Simulation summary

r²SCAN+rVV10 predicts that Ba3In2O6(001) [I4/mmm] on a Ba2ZnAs2(010) [Ibam] substrate has a work of separation of 0.687 J/m², a minimum interfacial distance of 2.58 Å and an interfacial dipole of 0.0994 eV.